- tantalum solute at the Σ11[1-10](332) symmetrical tilt grain boundary in face-centered cubic copper, substituting for Cu 1.1 Å from the boundary plane, one solute atom per 1.20 nm²: r2SCAN meta-GGA (remark: this method missed its lab check) segregation energy from a substitutional site in bulk Cu (negative if bound) -0.24 eV